DFT results

| formula | symmetry | system | theory | remark | result |
|---|---|---|---|---|---|
| triclinic Cd₆SSe₄Te | P1 | indium-on-cadmium substitution (next to 1 S, 2 Se and 1 Te), on 1 of 18 sublattice sites | r2SCAN | - | unit cell dimension a 6.176 Å; b-axis lattice constant 7.567 Å; c-axis length 8.742 Å; mean dopant-site bond length (CN = 4) 2.686 Å; relative change in volume per atom 1.028 % |
| TiHf5C5N | P2/m | neutral C interstitial, 24-atom cell | r2SCAN | - | DOS within ~0.4 eV of E_F 0.170 states/eV per atom |
| trigonal Pt₂In₃ | P3̄m1 | manganese-on-platinum substitution, on 1 of 12 sublattice sites | HSE06 | doubtful: it includes the strain energy of another functional's geometry | energy of substitution 1.86 eV |
| Pd4Zn2GaSn | P4/mmm | Al substituting for Zn (14-fold site), 1 in 8 | PET-OMat-S (machine-learned potential) | - | energy of substitution -0.45 eV |
| tetragonal NiCr₂O₄ | I4₁/amd | platinum-on-nickel substitution, on 1 of 4 sublattice sites | BEEF-vdW | doubtful | DOS within ~0.4 eV of E_F 0.598 states/eV per atom; spin polarisation in the vicinity of the Fermi level 11.12 %; net spin magnetization integrated over the cell 21.59 μ_B; maximum site-projected spin moment 2.668 μ_B |
| tetragonal Sr₂Rh₄Sn₃Bi | P4̄m2 | neutral tin on the rhodium site (site 2 of 3), 30-atom host supercell | HLE17 | - | DOS within ~0.4 eV of E_F 0.570 states/eV per atom |
| cubic LuFe₄Cu₃O₁₂ | Im3̄ | neutral vacant iron site, 40-atom host supercell | r2SCAN+rVV10 | - | DOS within ~0.4 eV of E_F 0.234 states/eV per atom; spin polarisation in the vicinity of the Fermi level -19.10 %; net spin magnetization integrated over the cell 21.1 μ_B; maximum site-projected spin moment 3.735 μ_B |
| tetragonal Hf₃Si₂(101) | P4/mbm | 9.6 Å thick layer | r2SCAN | - | surface energy σ 2.49 J/m² |